Computed values

Compound  Case  Theory  Remark  ¹⁷O quadrupole coupling constant (C_Q) [MHz]  Quadrupolar asymmetry parameter η_Q
InGaZnO4 in a low-density amorphous state at 4.75 g/cm³  O atom (neighbours Zn at 1.86 Å (which has 3 O), Ga at 1.93 Å (4 O), Ga at 1.98 Å (5 O); 3.73 Å from the defect) at an O vacancy (charge +2; the missing O was bonded to 2 In and 1 Zn; nearest metals In at 2.5 Å, Zn at 2.6 Å, In at 2.7 Å, Ga at 3.3 Å and Ga at 3.6 Å)  DFT-r2SCAN  such values missed their lab check; a learned potential made the glass; the structure isn't a minimum in HSE06; includes a lasting rearrangement of the glass  4.67  0.29